With LDA, we obtain for CoNiAg4 (P4/mmm) (remark: doubtful: it includes the strain energy of another functional's geometry) a heat of formation of 0.33 eV/atom.
Calculations on LaGa2Sb (P4/mmm) with rev-vdW-DF2 yield a heat of formation of -0.62 eV/atom.
With r²SCAN, we obtain for rhombohedral GaAlS3 (R32) a heat of formation of -0.92 eV/atom.
Calculations on rhombohedral Cu5Pb (R32) with PBEsol yield a heat of formation of 0.20 eV/atom.
With BEEF-vdW, we obtain for orthorhombic Cs2Pb2I5Br (Amm2) a heat of formation of -1.30 eV/atom.
Calculations on Y2ZnAl3 (P3m1) with r²SCAN yield a heat of formation of -0.55 eV/atom.
Calculations on MAX-phase Ta2GaC with r²SCAN yield a heat of formation of -0.60 eV/atom.
Calculations on tetragonal ScRhAu2 (I4/mmm) with PBEsol yield a heat of formation of -0.66 eV/atom.
With LDA, we obtain for tetragonal Cd5SSe4 (I4/mmm) (remark: doubtful: it includes the strain energy of another functional's geometry) a heat of formation of -0.45 eV/atom.
With r2SCAN-L, we obtain for tetragonal ScCoAl5 (P4/mmm) a heat of formation of -0.50 eV/atom.
Calculations on monoclinic Ag2Al2Se3S (C2) with PBEsol yield a heat of formation of -0.62 eV/atom.
With PET-OMat-S (machine-learned potential), we obtain for orthorhombic Ti3NbN2 (Imm2) a heat of formation of -1.21 eV/atom.
Calculations on tetragonal FePt2In (P4/mmm) with RPA@PBEsol (remark: not the ground state; doubtful: it includes the strain energy of another functional's geometry) yield a heat of formation of -0.38 eV/atom.
Calculations on CaRh2C2 (Fddd) with HSE06 yield a heat of formation of 0.03 eV/atom.
Calculations on monoclinic HfTaPd10 (C2/m) with r2SCAN+SOC yield a heat of formation of -0.53 eV/atom.
With SCAN, we obtain for TaW (Pmm2) a heat of formation of 0.07 eV/atom.
Calculations on tetragonal BaMnSb (P4/nmm) with optB88-vdW (remark: not the ground state) yield a heat of formation of -0.43 eV/atom.
Calculations on Y4O4I3Br (Cm) with r2SCAN+D3(BJ) yield a heat of formation of -3.16 eV/atom.
Calculations on monoclinic La3YTe4F4 (P2/m) with PET-MAD-S 1.6 (machine-learned potential) yield a heat of formation of -2.91 eV/atom.
With AM05, we obtain for tetragonal Mg2SiTe4 (I-42m) (remark: doubtful: it includes the strain energy of another functional's geometry) a heat of formation of -0.45 eV/atom.
With PBEsol, we obtain for CaRh2GaSi (I4mm) a heat of formation of -0.87 eV/atom.
With rVV10, we obtain for monoclinic GaSc3N4 (C2/m) (remark: doubtful: it includes the strain energy of another functional's geometry) a heat of formation of -1.48 eV/atom.
Calculations on orthorhombic CaLaGa4 (Imm2) with vdW-DF-C09 yield a heat of formation of -0.62 eV/atom.
Calculations on rhombohedral Ti2Pd2GeSi (R3m) with LDA yield a heat of formation of -0.71 eV/atom.